- amorphous oxide of In and Zn in the atomic ratio 1:3, O atom (bonded to 1 In and 2 Zn; 3.26 Å from the defect) at an O vacancy (charge 0; the missing O was bonded to 1 In and 3 Zn; nearest metals Zn at 1.7 Å, Zn at 1.9 Å, In at 2.2 Å, Zn at 2.4 Å and Zn at 3.1 Å): LAK on r2SCAN geometries (remark: such values missed their lab check; a learned potential made the glass; it may ionize in a larger cell) ¹⁷O quadrupole coupling constant (C_Q) 3.21 MHz
- bixbyite diindium trioxide, Bi substitutional on In, charge +2, on the In site with 6 O at 2.18 Å: r2SCAN (remark: such values missed their lab check, which had only other elements) initial-state In 3d core-level binding-energy shift relative to the perfect crystal, averaged over 6 atoms 3.4 Å from the defect center 0.85 eV, initial-state In 3d core-level binding-energy shift relative to the perfect crystal, averaged over 3 atoms 3.9 Å from the defect center 0.67 eV
- ordinary Zn–O bond in the vicinity of the interface of amorphous Al$_{2}$O$_{3}$ on amorphous InGa$_{3}$Zn$_{2}$O$_{8}$, 1.6 Å into the amorphous InGa3Zn2O8 from interface 1, total charge 0, reaction: Zn-O + H2 → Zn-H + H-O: r2SCAN+rVV10 (remark: one path at one site in one model; not checked against measurements) energy barrier from the initial state to the transition state 0.46 eV, activation energy for the reverse reaction, E$_{a}$,r 0.23 eV, reaction energy, ΔE 0.23 eV
- amorphous oxide of In and Zn in the atomic ratio 1:5, O atom (bonded to 1 In and 3 Zn; 2.34 Å from the defect) at interstitial H (charge -1; as a hydroxyl; nearest metals Zn at 2.4 Å, Zn at 2.5 Å, Zn at 2.5 Å, Zn at 2.5 Å and Zn at 2.6 Å): LAK on r2SCAN geometries (remark: such values missed their lab check; a learned potential made the glass; it may ionize in a larger cell; metals trap two of the electrons, and in HSE06 such forms are almost never as stable as charge +1) ¹⁷O quadrupole coupling constant (C_Q) 2.09 MHz
- cubic yttrium sesquioxide in Ia$\bar{3}$, Pt substitutional on Y, on the 24d site with 6 O neighbours at a mean 2.28 Å, with the pure elements as reservoirs: HSE06 (remark: a hybrid suits this metal reservoir poorly; not checked against measurements) energy of formation for net charge -1 with the electron chemical potential at the VBM 12.36 eV, energy of formation for net charge -3 with the electron chemical potential at the VBM 20.12 eV
- Σ41 (443)[1-10] symmetric tilt grain boundary in bcc Mo: r2SCAN (remark: this method missed its lab check) interfacial energy of the grain boundary 2.132 J m-2, areal excess volume 0.25 angstrom
- monoclinic (P21/c) Hf0.5Zr0.5O2 with Nd on 12.5% of the cation sites and compensating vacancies on 3.12% of the O sites, stress-free, one quasi-random Hf14Zr14Nd4O62 cell: HSE06 (remark: not checked against measurements; 4f levels left out) calculated band gap E$_{g}$ (counting any defect levels) 5.25 eV
- Si(111) surface with each topmost Si atom bonded to one H atom, etch step (*Si)SiBr3 + H2O(g) → *SiH + SiBr3(OH)(g) (H2O breaking the last Si-Si back bond), 1.15 nm² cell: HSE06-D3(BJ)//r2SCAN+rVV10 (remark: not checked against measurements) energy change on adsorption of the intact reactant (negative if bound) -0.19 eV, relative energy of the separated products (separated reactants = 0) -0.13 eV, relative energy of the adsorbed product state (separated reactants = 0) -0.60 eV, desorption energy of the gas-phase product 0.47 eV
- TaC in Fm-3m, Ag on C's site: r2SCAN Bader charge on Ag -0.85 e, magnetic moment on the Ag atom 0.0 μB, relaxation volume 14.6 Å3, minimum Ag-Ta distance 2.50 angstrom, minimum Ag-C distance 3.16 angstrom
- zinc-blende ZnS(110), with one H2S for each top Zn, a third of them split into SH and H, surface Zn atom (bonded to 4 S; 3.9 Å below the surface's top heavy atom; one of 3 alike): r2SCAN ΔSCF on r2SCAN+rVV10 geometries (remark: its lab check passed, but had no case like this; the surface is metastable, as it has a lower form; its calibration, in a metal, may not carry over) zinc 2p3/2 ionisation energy referred to the vacuum level and calibrated against one measured line 1026.50 eV
- Si-N bond scission by aqueous H3PO4 in Si(NH2)3-NHSi(OH)3 (a model cluster for Si3N4), 3 further explicit waters, etchant at 1 mol/L, associative path: r2SCAN-D4/SMD//B3LYP-D4 (remark: this method missed its lab check; in ωB97M-V/SMD it lies below a neighboring minimum, so is no barrier from that side) ΔG‡ for H transfer via TS3 measured from the separated reactants at 25 °C -66.1 kJ/mol
- bare Ru(0001), H2 adsorbed on a full inhibitor layer of ethanethiol (bound by EtSH → C2H5S* + ½ H2; 6.3 per nm²), 1.57 nm² cell: optB88-vdW//r2SCAN+rVV10 (remark: r2SCAN+rVV10 missed its lab check on layers' densities and losses) molecular ΔE$_{ads}$ (negative for binding) -0.07 eV
- α-cristobalite SiO$_{2}$(101) surface with 4.9 Si-H groups per nm², butanethiol adsorbed, 1.63 nm² cell: optB88-vdW//r2SCAN+rVV10 (remark: not checked against measurements) molecular ΔE$_{ads}$ (negative for binding) -0.56 eV
- gaseous TiCl3(StBu), name: (tert-butanethiolato)trichlorotitanium: B2GP-PLYP-D3(BJ)//ωB97X-D3(BJ) (remark: not checked against measurements; the ion is at best metastable) adiabatic ionization potential 8.97 eV
- hydroxylated ($\bar{1}$11) surface of monoclinic HfO$_{2}$ with 2.3 terminal and 2.3 bridging OH groups per nm², C atom (bonded to 2 C and N) of intact adsorbed aniline, coverage 0.76 per nm²: r2SCAN on r2SCAN+rVV10 geometries Bader effective charge of carbon in the ground state 0.29 e, Q$_{Bader}$ of C (final state, incl. core-hole charge) -0.86 e, Bader electron gain ΔN of the adsorbate in response to core ionization (overestimates the transferred charge) 0.11
- the reaction CH2CO* → CH2C* + O* on Rh(111): rev-vdW-DF2 (remark: this method missed its lab check) activation energy from the adsorbed reactant 1.32 eV, E$_{TS}$ − E(gas-phase reactant) -0.46 eV
- the reaction CH3CHCH* → CH2CHCH* + H* on Al/Co-terminated CoAl(110): rev-vdW-DF2 (remark: not checked against measurements) energy change of the surface reaction, each species adsorbed on its own -0.10 eV
- fluorosilicate glass (SiOF) with 7% F (modelled as Si36F8O68), reaction Si-O + H2O → Si-OH + H-O of one molecule with one Si-O bond, at one 1.62 Å bond picked as typical, with the attacked Si bonded to 4 O, and the leaving O to 2 Si at an angle of 135° to the bond, at the transition state: r2SCAN+rVV10 (remark: the glass is a bond-switching model) imaginary-mode wavenumber with the rest of the host held rigid 795 1/cm, d(Si–O) between the attacked and leaving atoms 1.93 angstrom, distance of the molecule's oxygen atom from the attacked silicon atom 1.77 angstrom, distance between the O of the molecule and the transferred H 1.17 angstrom, internuclear distance r from the migrating H to the leaving-group O 1.25 angstrom
- gas-phase dissociative electron attachment e⁻ + CuMe → Cu⁻ + CH3: CCSD(T)//ωB97X-D3(BJ) (remark: not checked against measurements) 0 K thermochemical threshold energy 1.25 eV
- amorphous Al$_{2}$O$_{3}$ surface bearing 7.2 OH groups per nm², reaction Mo(MeCp)(CO)2(NO) → Mo(MeCp)(CO)(NO)* + CO (Mo(MeCp)(CO)2(NO) = dicarbonyl(methylcyclopentadienyl)(nitrosyl)molybdenum) at a full inhibitor layer of bis(dimethylamino)dimethylsilane (bound by SiMe2(NMe2)2 + H* → SiC4H12N* + C2H7N; 1.8 per nm²), less one molecule per cell,, 1.11 nm² cell, gas at 10 Pa: transition-state theory on rev-vdW-DF2//r2SCAN+rVV10 (remark: not checked against measurements; an unconfirmed saddle; one patch of a glass that a learned potential made; the slab has a lower form; with estimated vibrations) Arrhenius activation energy referenced to the adsorbed state at 250 °C 1.43 eV, log10 of the forward rate constant from the adsorbed state (s⁻¹) at 250 °C -0.7, log10 of the reverse rate constant in s⁻¹ at 250 °C 5.9, decadic logarithm of the reaction probability per incident molecule at 250 °C -11.9
- initially bare monoclinic ZrO2(-111), after adsorbing 0.8 HF per nm², 1.33 nm² cell: rev-vdW-DF2//r2SCAN+rVV10 surface-modification-induced change in vacuum level relative to the electrostatic potential at the slab center -0.09 eV
- TiO$_{2}$(110) (rutile, initially clean) following 1:2 O-to-Cl exchange of 3.5 O/nm², reaction O(surface) + 2 HCl(g) → 2 Cl(surface) + H2O(g), 1.15 nm² cell: RPBE//r2SCAN+rVV10 (remark: not checked against measurements; sensitive to the slab's thickness) average reaction energy from zero to this coverage -0.07 eV, mean ΔE$_{rxn}$ from 2.6 nm⁻² up to this coverage 0.50 eV
- the reaction CH3N(C)CHCH(O)N(CH)CH3* → CH3N(C)CH(O)CHN(C)CH3* + H* on Co(0001): harmonic transition-state theory on rev-vdW-DF2 (remark: this method missed its lab check on barriers) log10 of the forward rate constant in s⁻¹ at 200 °C 12.3, log10 of the forward rate constant in s⁻¹ at 300 °C 12.5, log10 of the forward rate constant in s⁻¹ at 400 °C 12.6, log10 of the reverse rate constant in s⁻¹ at 300 °C, per site at unit coverages 6.5
- ordered Ga$_{0.125}$Al$_{0.875}$N in Cm, Ru substitutional on Ga, an ordered alloy: r2SCAN (remark: this charge state isn't settled) net atomic charge of Ru from Bader analysis, defect charge state -1 0.80 e
- h-boron nitride in P6$_{3}$/mmc, interstitial Ni atom, with the pure elements as reservoirs: HSE06 (remark: a lower state may be missing; a hybrid suits this metal reservoir poorly; not checked against measurements) formation energy ΔE$_{f}$ with the Fermi level at the center of the bandgap 2.77 eV, preferred defect charge q with the electron chemical potential at mid-gap 1 e, energy of formation for net charge +2 with the electron chemical potential at the VBM -0.74 eV, energy of formation for net charge +1 with the electron chemical potential at the VBM 0.01 eV, energy of formation for net charge 0 with the electron chemical potential at the VBM 3.00 eV, energy of formation for net charge -2 with the electron chemical potential at the VBM 13.62 eV
- the reaction Ti(CH3CH(CH3)O)4* → Ti(CH3CH(CH3)O)3(CH3C(CH3)O)* + H* on Al-terminated Al3Ti(110): rev-vdW-DF2 r(C···H) of the scissile bond in the transition structure 1.71 angstrom, imaginary frequency of the transition state (magnitude, rigid slab) 1182 1/cm, q$_{Bader}$(ads) at the TS -2.64 e, ΔZPE‡ (forward) -0.21 eV
- gaseous IrCl(OH), name: chloro(hydroxo)iridium: B2GP-PLYP-D3(BJ)//ωB97X-D3(BJ) (remark: not checked against measurements; a ground state's spin is unsure) adiabatic ionization potential 9.36 eV
- amorphous InGaZnO$_{4}$ with a low mass density of 5.24 g cm⁻³, In atom (bonded to 5 O; 3.85 Å from the defect) at interstitial H (charge +1; as a hydroxyl; nearest metals Ga at 2.4 Å, Zn at 2.5 Å, In at 2.9 Å, Zn at 2.9 Å and Zn at 3.0 Å): r2SCAN (remark: such values missed their lab check, which had only other elements; a learned potential made the glass; includes a lasting rearrangement of the glass) indium-115 quadrupolar coupling C_Q 195 MHz, asymmetry parameter of the nuclear quadrupole interaction 0.76
- wurtzite gallium mononitride, interstitial N, charge +2, spin 1/2, about C1 symmetry, nucleus: Ga with 4 N at 1.92 to 1.95 Å, 5.38 Å from the atom with the most spin: DD-PBE0 on HSE06 geometries C$_{Q}$(⁶⁹Ga) -10.3 MHz, site spin magnetisation (Voronoi-cell integration) 0.003 electrons
- w-Al$_{0.67}$Sc$_{0.33}$N:Gd with Gd at 16.7% of cation sites, stress-free, one quasi-random Al24Sc16Gd8N48 cell, uniform polarization reversal through the layered hexagonal structure: r2SCAN+rVV10 (remark: this method missed its lab check; real films switch at far lower fields) forward-switching intrinsic E$_{c}$, from the steepest gradient of the energy–polarization path 13.2 MV/cm, backward-switching intrinsic E$_{c}$, from the steepest gradient of the energy–polarization path 14.0 MV/cm
- a-In–Ga–Zn–O with cation ratio In:Ga:Zn = 5:1:3, In atom (bonded to 6 O; 3.02 Å from the defect) at interstitial H (charge -1; as a hydroxyl; nearest metals Zn at 2.3 Å, Zn at 2.6 Å, Zn at 2.6 Å, In at 2.7 Å and Ga at 3.0 Å): HSE06 on r2SCAN geometries (remark: such values missed their lab check, which had only other elements; a learned potential made the glass; it may ionize in a larger cell; metals trap two of the electrons, and in HSE06 such forms are almost never as stable as charge +1) indium-115 quadrupolar coupling C_Q -86 MHz
- the aqueous cleavage of the Si-N bond of Si(NH2)3-NHSiH3 (a cluster model of silicon nitride) by water (helped by H3PO4), 3 further explicit waters, etchant at 1 mol/L, associative path: LC-ωPBE-D3(BJ)/SMD//B3LYP-D4 (remark: this method missed its lab check) Gibbs free energy of the reactant complex relative to the separated reactants at 25 °C -12.0 kJ/mol, ΔG‡(TS1) vs. separated reactants (Si–O formation, 25 °C) -1.5 kJ/mol, relative Gibbs energy of intermediate 1 (adduct, 25 °C, separated reactants = 0) -21.0 kJ/mol, Gibbs free energy change from the separated reactants to the second intermediate, an adduct, at 25 °C -12.7 kJ/mol, Gibbs energy of the third reaction intermediate (adduct) minus the summed Gibbs energies of the individual reactants at 25 °C -70.0 kJ/mol, free energy of the adduct INT4 relative to the isolated reactants at 25 °C -56.8 kJ/mol